VCu2Al (Fm-3m) was studied in LDA, where its DOS within ~0.2 eV of E_F equals 0.987 states/eV per atom, its Fermi velocity averaged over the Fermi surface equals 2.075 10⁵ m/s, its spin polarisation of the electronic states near the Fermi level equals 65.28 % and its largest single-site spin moment (m_max) equals 1.070 Bohr magnetons.
Within AM05, YHfIr2Al (I-4m2) is found to have a DOS within ~0.2 eV of E_F of 0.674 states/eV per atom.
MgAu5Al (P4/mmm) was studied in HSE06, where its DOS within ~0.2 eV of E_F equals 0.284 states/eV per atom.
Within PBEsol, Mg2AuAg (P4/mmm) is found to have a DOS within ~0.2 eV of E_F of 0.279 states/eV per atom, a Fermi velocity averaged over the Fermi surface of 11.86 10⁵ m/s, a shear modulus (VRH average) of 32.53 GPa, a Young's modulus (Voigt–Reuss–Hill average) of 86.38 GPa, an intraband plasma frequency ω_p (isotropic average) of 8.218 eV and an intraband plasma frequency ω_p (E ∥ c) of 8.202 eV.
Within LDA, Ti2Ru3Al (P4/mmm) (+1.2% biaxial strain in the (001) plane) (remark: doubtful) is found to have a DOS within ~0.2 eV of E_F of 0.461 states/eV per atom.
CrGa (P2_13) was studied in r²SCAN (remark: not the ground state; doubtful), where its DOS within ~0.2 eV of E_F equals 0.910 states/eV per atom.
Within LAK, Ir2Ni2GeSi (P4mm) is found to have a DOS within ~0.2 eV of E_F of 0.867 states/eV per atom.
AlZr2Ti (P4/mmm) was studied in PBEsol+SOC, where its DOS within ~0.2 eV of E_F equals 1.100 states/eV per atom and its Fermi velocity averaged over the Fermi surface equals 3.193 10⁵ m/s.
ScTa2Ru3 (P4/mmm) (on the lattice of LaTa2Ru3) was studied in r²SCAN, where its DOS within ~0.2 eV of E_F equals 0.634 states/eV per atom, its intraband plasma frequency ω_p (isotropic average) equals 3.602 eV, its bare in-plane plasma frequency ω_p,ab equals 3.172 eV, its intraband plasma frequency ω_p (E ∥ c) equals 4.335 eV, its product of resistivity and electron mean free path, averaged over directions equals 15.18 10⁻¹⁶ Ω m² and its ρ_0λ within the basal plane equals 23.19 10⁻¹⁶ Ω m².
Within PBEsol, ThCr2Si2-type SrCo2Si2 (I4/mmm) (-1% biaxial strain in the (001) plane) is found to have a DOS within ~0.2 eV of E_F of 0.395 states/eV per atom, an E_strain of 2.106 meV/atom and a mean in-plane stress (negative in compression) of -2.184 GPa.
Within r2SCAN+SOC, In2GaNSb2 (P3m1) is found to have a DOS within ~0.2 eV of E_F of 0.161 states/eV per atom.
Ir2AuZn3 (P4/mmm) was studied in MS0, where its DOS within ~0.2 eV of E_F equals 0.291 states/eV per atom.
Within LAK, LaCoIrGe2 (I-4m2) is found to have a DOS within ~0.2 eV of E_F of 0.367 states/eV per atom.
Mg3CuAg2 (P4/mmm) (on the lattice of Mg3AuAg2) was studied in r²SCAN, where its DOS within ~0.2 eV of E_F equals 0.289 states/eV per atom, its intraband plasma frequency ω_p (isotropic average) equals 8.154 eV, its bare in-plane plasma frequency ω_p,ab equals 8.239 eV, its intraband plasma frequency ω_p (E ∥ c) equals 7.981 eV, its product of resistivity and electron mean free path, averaged over directions equals 9.602 10⁻¹⁶ Ω m² and its ρ_0λ within the basal plane equals 9.349 10⁻¹⁶ Ω m².
Within AM05, Ti2Rh (I4/mmm) is found to have a DOS within ~0.2 eV of E_F of 0.483 states/eV per atom and a Fermi velocity averaged over the Fermi surface of 4.029 10⁵ m/s.
Within HSE06, YAgCuSi2 (I-4m2) is found to have a DOS within ~0.2 eV of E_F of 0.167 states/eV per atom, a shear modulus (VRH average) of 69.44 GPa, a Young's modulus (Voigt–Reuss–Hill average) of 171.9 GPa, an elastic constant C11 of 184.3 GPa, an elastic constant C12 of 63.90 GPa and an elastic constant C13 of 71.65 GPa.
MgNi2Al (P4/mmm) was studied in LDA, where its DOS within ~0.2 eV of E_F equals 0.512 states/eV per atom and its Fermi velocity averaged over the Fermi surface equals 5.404 10⁵ m/s.
Within r2SCAN+rVV10, MgNb2Ni3 (P4/mmm) (+0.8% biaxial strain in the (001) plane) is found to have a DOS within ~0.2 eV of E_F of 0.721 states/eV per atom.
HfSnS2Se2 (Cm) was studied in rVV10, where its DOS within ~0.2 eV of E_F equals 0.226 states/eV per atom, its shear modulus (VRH average) equals 15.31 GPa, its Young's modulus (Voigt–Reuss–Hill average) equals 39.43 GPa and its Poisson's ratio (Hill) equals 0.288.
Within LAK, NaCl-type lanthanum monoxide (+3% biaxial strain in the (001) plane) is found to have a DOS within ~0.2 eV of E_F of 0.546 states/eV per atom, a Fermi velocity averaged over the Fermi surface of 6.669 10⁵ m/s, an E_strain of 22.04 meV/atom and a mean in-plane stress (negative in compression) of 6.427 GPa.
Within LDA, zirconium(IV) sulfide (P6_3mc) (on the lattice of VS2) is found to have a DOS within ~0.2 eV of E_F of 0.308 states/eV per atom.
Within WC, Mo3Ir (Pm-3n) is found to have a DOS within ~0.2 eV of E_F of 1.199 states/eV per atom.
Ti3PtZn2 (P-3m1) was studied in r2SCAN+D3(BJ)-ATM, where its DOS within ~0.2 eV of E_F equals 1.039 states/eV per atom.
Ag9Li (P4/mmm) was studied in HSE06 (remark: doubtful: it relaxed to a cell whose proportions differ from the given one's by over 8%), where its DOS within ~0.2 eV of E_F equals 0.247 states/eV per atom.